DFT results

S at the (310)[001] Σ5 STGB of bcc Mo, interstitial, 6.37 solute atoms/nm²; r2SCAN meta-GGA (remark: the solute changed the boundary's structure); shortest S–Mo interatomic distance 2.37 angstrom; Bader charge on the sulfur solute -1.19 e; extra boundary-normal displacement of the grains compared with the clean boundary (positive = expansion) 0.54 angstrom